First-principles data

r²SCAN + T-matrix and Boltzmann transport predicts that Sb_In in zincblende InP (F-43m) (defect charge +1, spin moment 1 μ_B, phonon-electron scattering not included) (remark: this method missed its lab check on dopants that give free carriers; the defect's scattering is probably a little low; leaves out scattering by the defect's spin or reorientation) has a κ_L at 300 K with 1 × 10¹⁷ defects/cm³ of 62.9 W m⁻¹ K⁻¹, a κ_L at 300 K with 1 × 10¹⁸ defects/cm³ of 55.6 W m⁻¹ K⁻¹, a phonon thermal conductivity at 300 K and a defect density of 1 × 10¹⁹ cm⁻³ of 38.4 W m⁻¹ K⁻¹, a phononic thermal conductivity at 300 K with 1 × 10²⁰ defects per cubic centimeter of 20.5 W m⁻¹ K⁻¹ and a lattice thermal conductivity κ_L (300 K, 1e21 defects/cm³) of 7.59 W m⁻¹ K⁻¹.
HSE06 (partly with r²SCAN force constants) + T-matrix and Boltzmann transport gives Naᵢ in β-SiC ([defect] = 1×10²⁰ cm⁻³, q = +1, ignoring scattering from mobile carriers) (remark: the same calculation in r2SCAN missed its lab check on dopants that give free carriers; the defect's scattering is probably a little low; may not be converged in the phonon mesh) a lattice thermal conductivity at 300 K with a boundary scattering length of 20 nm of 28.3 W m⁻¹ K⁻¹, a lattice thermal conductivity at 300 K with a boundary scattering length of 100 nm of 63.4 W m⁻¹ K⁻¹ and a lattice thermal conductivity at 300 K with a boundary scattering length of 1000 nm of 130 W m⁻¹ K⁻¹.
r²SCAN + T-matrix and Boltzmann transport gives Ir on Al's site in wurtzite AlN (P63mc) (charge +2, no free-carrier scattering, averaged over directions) (remark: this method missed its lab check on dopants that give free carriers; the defect's scattering is probably a little low) a κ_L at 300 K with 1 × 10¹⁷ defects/cm³ of 340 W m⁻¹ K⁻¹, a κ_L at 300 K with 1 × 10¹⁸ defects/cm³ of 316 W m⁻¹ K⁻¹, a phonon thermal conductivity at 300 K and a defect density of 1 × 10¹⁹ cm⁻³ of 236 W m⁻¹ K⁻¹, a phononic thermal conductivity at 300 K with 1 × 10²⁰ defects per cubic centimeter of 99.5 W m⁻¹ K⁻¹ and a lattice thermal conductivity κ_L (300 K, 1e21 defects/cm³) of 23.7 W m⁻¹ K⁻¹.
HSE06 (partly with r²SCAN force constants) + T-matrix and Boltzmann transport gives Hf on In's site in zinc-blende InAs (F-43m) (charge +1, no free-carrier scattering, 1e20 defects/cm³) (remark: the same calculation in r2SCAN missed its lab check on dopants that give free carriers) a κ_L (300 K, defect mass perturbation only) of 21.6 W m⁻¹ K⁻¹.
r²SCAN + T-matrix and Boltzmann transport gives Sb_Si in c-Si ([defect] = 1×10²⁰ cm⁻³, q = +1, ignoring scattering from mobile carriers) (remark: this method missed its lab check on dopants that give free carriers) a κ_L (300 K, defect mass perturbation only) of 75.3 W m⁻¹ K⁻¹ and a κ_lat at 300 K with the defect modeled as a pure force-constant perturbation of 151 W m⁻¹ K⁻¹.
PBEsol (partly with r²SCAN force constants) + T-matrix and Boltzmann transport gives As_B in zincblende BP (charge-neutral) (remark: the same calculation in r2SCAN missed its lab check; rough, as its electronic state depends on the k-points) a κ_L at 300 K with 1 × 10¹⁷ defects/cm³ of 489 W m⁻¹ K⁻¹, a κ_L at 300 K with 1 × 10¹⁸ defects/cm³ of 455 W m⁻¹ K⁻¹, a phonon thermal conductivity at 300 K and a defect density of 1 × 10¹⁹ cm⁻³ of 330 W m⁻¹ K⁻¹ and a phononic thermal conductivity at 300 K with 1 × 10²⁰ defects per cubic centimeter of 139 W m⁻¹ K⁻¹.
HSE06 (partly with r²SCAN force constants) + T-matrix and Boltzmann transport predicts that Nb on In's site in ZnInGaO4 (R3m) (ordered model, charge +2, no free-carrier scattering, 1e20 defects/cm³, averaged over directions) (remark: the same calculation in r2SCAN missed its lab check on dopants that give free carriers; the defect's scattering is probably a little low; the change in the bonds probably reaches beyond the atoms calculated; the real, disordered material conducts heat much less well) has a lattice thermal conductivity at 300 K with a boundary scattering length of 20 nm of 5.04 W m⁻¹ K⁻¹, a lattice thermal conductivity at 300 K with a boundary scattering length of 100 nm of 8.44 W m⁻¹ K⁻¹ and a lattice thermal conductivity at 300 K with a boundary scattering length of 1000 nm of 13.9 W m⁻¹ K⁻¹.
r²SCAN + T-matrix and Boltzmann transport predicts that Mg_Zr in monoclinic ZrO₂ (defects of charge -2 at 1×10²⁰ cm⁻³, no scattering by free electrons or holes, mean over crystal directions) (remark: this method missed its lab check on dopants that give free carriers; the defect's scattering is probably a little low; the host's anharmonic force constants fit less well than usual) has a κ_lat at 300 K with the defect modeled as a pure force-constant perturbation of 8.68 W m⁻¹ K⁻¹.
r²SCAN + T-matrix and Boltzmann transport predicts that N on C's site in C (Fd-3m) (neutral, 1 unpaired electron) (remark: this method missed its lab check; leaves out scattering by the defect's spin or reorientation) has a κ_L at 300 K with 1 × 10¹⁷ defects/cm³ of 2340 W m⁻¹ K⁻¹, a κ_L at 300 K with 1 × 10¹⁸ defects/cm³ of 2290 W m⁻¹ K⁻¹, a phonon thermal conductivity at 300 K and a defect density of 1 × 10¹⁹ cm⁻³ of 1970 W m⁻¹ K⁻¹, a phononic thermal conductivity at 300 K with 1 × 10²⁰ defects per cubic centimeter of 1110 W m⁻¹ K⁻¹ and a lattice thermal conductivity κ_L (300 K, 1e21 defects/cm³) of 466 W m⁻¹ K⁻¹.
HSE06 (partly with r²SCAN force constants) + T-matrix and Boltzmann transport gives Cᵢ in zincblende BAs (defect charge +1, spin moment 1 μ_B, 1×10²⁰ defects per cm³, phonon-electron scattering not included) (remark: the same calculation in r2SCAN missed its lab check on dopants that give free carriers; leaves out scattering by the defect's spin or reorientation; from a small supercell, whose images affect the defect strongly) a lattice thermal conductivity at 300 K with defect scattering from force-constant changes only (defect mass neglected) of 166 W m⁻¹ K⁻¹.
HSE06 (partly with r²SCAN force constants) + T-matrix and Boltzmann transport predicts that Nb_Hf in monoclinic HfO₂ (direction-averaged, defect charge +1, carrier-phonon scattering not included) (remark: the same calculation in r2SCAN missed its lab check on dopants that give free carriers; the defect's scattering is probably a little low; the host's anharmonic force constants fit less well than usual) has a κ_L at 300 K with 1 × 10¹⁷ defects/cm³ of 13.1 W m⁻¹ K⁻¹, a κ_L at 300 K with 1 × 10¹⁸ defects/cm³ of 13.0 W m⁻¹ K⁻¹, a phonon thermal conductivity at 300 K and a defect density of 1 × 10¹⁹ cm⁻³ of 13.0 W m⁻¹ K⁻¹, a phononic thermal conductivity at 300 K with 1 × 10²⁰ defects per cubic centimeter of 12.4 W m⁻¹ K⁻¹ and a lattice thermal conductivity κ_L (300 K, 1e21 defects/cm³) of 9.56 W m⁻¹ K⁻¹.
PBEsol (partly with r²SCAN force constants) + T-matrix and Boltzmann transport predicts that Cuᵢ in alpha-Al₂O₃ (R-3c) ([defect] = 1×10²⁰ cm⁻³, q = +1, ignoring scattering from mobile carriers) (remark: the same calculation in r2SCAN missed its lab check on dopants that give free carriers; the defect's scattering is probably a little low; rough, as an atom is too loosely held to be harmonic) has a lattice thermal conductivity perpendicular to the c axis at 300 K of 28.6 W m⁻¹ K⁻¹ and a lattice thermal conductivity along the c axis at 300 K of 29.3 W m⁻¹ K⁻¹.
r²SCAN + Boltzmann transport (3- and 4-phonon and isotope scattering) predicts that monoclinic Ga₂O₃ (lattice constants b < c < a) (remark: not checked against measurements) has a lattice thermal conductivity along the a axis at 300 K of 14.3 W m⁻¹ K⁻¹, a lattice contribution to the thermal conductivity along [010] at 300 K of 23.4 W m⁻¹ K⁻¹ and a lattice thermal conductivity perpendicular to the ab plane at 300 K of 18.5 W m⁻¹ K⁻¹. In experiments on it, the thermal conductivity is 21 W/(m K) (β).
HSE06 (partly with r²SCAN force constants) + T-matrix and Boltzmann transport predicts that P on N's site in β-Si3N4 (P63/m) (6h N site, charge +1, 1 unpaired electron, no free-carrier scattering, averaged over directions) (remark: the same calculation in r2SCAN missed its lab check on dopants that give free carriers; the defect's scattering is probably a little low; leaves out scattering by the defect's spin or reorientation; rough, as it's largely extrapolated to long waves; this method makes the pure crystal's conductivity far too high) has a lattice thermal conductivity κ_L (300 K, 1e21 defects/cm³) of 25.8 W m⁻¹ K⁻¹.
PBEsol (partly with r²SCAN force constants) + T-matrix and Boltzmann transport predicts that Mg on Ga's site in zinc-blende GaAs (F-43m) (charge -1, no free-carrier scattering, 1e20 defects/cm³) (remark: the same calculation in r2SCAN missed its lab check on dopants that give free carriers) has a κ_L (300 K, defect mass perturbation only) of 32.2 W m⁻¹ K⁻¹.
r²SCAN + T-matrix and Boltzmann transport gives Sn_Ga in zincblende GaP (F-43m) ([defect] = 1×10²⁰ cm⁻³, q = +1, ignoring scattering from mobile carriers) (remark: this method missed its lab check on dopants that give free carriers; the defect's scattering is probably a little low) a lattice thermal conductivity at 300 K with a boundary scattering length of 20 nm of 6.87 W m⁻¹ K⁻¹, a lattice thermal conductivity at 300 K with a boundary scattering length of 100 nm of 16.0 W m⁻¹ K⁻¹ and a lattice thermal conductivity at 300 K with a boundary scattering length of 1000 nm of 34.2 W m⁻¹ K⁻¹.